DFT results

As at the Si position in HfPdSi (space group Pnma, #62) (dopant: As, 25%) was studied in PBEsol, where its lattice constant a equals 6.530 Å, its lattice constant b equals 3.875 Å, its lattice constant c equals 7.551 Å, its mean distance from the doped site to its 9 nearest neighbours equals 2.684 Å and its change in volume per atom equals 1.200 %.